When the (10-10) surface of HgTe (P3221) (6.8 Å film) is calculated with GGA-PBE (remark: doubtful), the mean distance to the closest neighbouring atom is 2.746 Å. When the (010) facet of Nb1 Si4 Ti1 (Amm2) (5.3 Å thick film) is calculated with GGA-PBEsol, the mean distance to the closest neighbouring atom is 2.484 Å, the distance between the top and bottom atomic planes of the slab is 3.791 Å and the minimum interatomic distance is 2.389 Å.